## hydrogen interstitial defect in a-In-Mg-O, In/Mg = 5/1, charge state +1, hydroxyl group, O–Mg bonds 2.16 and 2.21 Å, O–In bond 2.20 Å, nearest H···O contact 2.05 Å
r²SCAN results
remark: a learned potential made the glass; this method's wavenumbers just missed their lab check
harmonic O–H stretch wavenumber: 3758 cm⁻¹
R_O-H: 0.964 Å
net atomic charge of H from Bader analysis: 0.54 e

## interstitial H in amorphous In-W-Zn-O with an In:W:Zn atomic ratio of 3:1:2, charge -1, hydroxyl O bonded to Zn at 2.15 and 2.17 Å and In at 2.19 Å, next O at 1.97 Å from H
r²SCAN results
remark: a learned potential made the glass; this method's wavenumbers just missed their lab check
harmonic O–H stretch wavenumber: 3492 cm⁻¹
R_O-H: 0.977 Å
net atomic charge of H from Bader analysis: 0.57 e

## hydrogen interstitial defect in a-Sn-Zn-O, Sn/Zn = 1/1, q = -1, hydroxyl with O–Zn = 1.90 Å and O–Sn = 2.19 Å, next O at 1.8 Å from H
r²SCAN results
remark: a learned potential made the glass; this method's wavenumbers just missed their lab check
harmonic O–H stretch wavenumber: 3464 cm⁻¹
R_O-H: 0.976 Å
net atomic charge of H from Bader analysis: 0.60 e